Simulation summary

When Cs2NSe6 (space group P-1) is calculated with hybrid DFT (HSE06), the calculated band gap is 1.74 eV.